DFT results

Crystal  System  Method  Remark  Oxygen 1s core-level binding energy minus its mean value in the film without defects [eV]
a-InGaZnO4 (low density, 5.24 g/cc)  O atom (neighbours Ga at 1.78 Å (which has 4 O), Ga at 1.89 Å (4 O), Zn at 1.93 Å (4 O); 3.51 Å from the defect) at an O vacancy holding one H (charge -1; as H on metal; the missing O was bonded to 2 In and 1 Zn; nearest metals In at 1.6 Å, In at 1.8 Å, Zn at 2.2 Å, Zn at 2.6 Å and In at 3.4 Å)  LAK ΔSCF on r²SCAN geometries  not checked against measurements; a learned potential made the glass; metals trap two of the electrons, and in HSE06 such forms are almost never as stable as charge +1; without the cell's charged background, about 0.2 eV higher per unit of positive charge  -0.09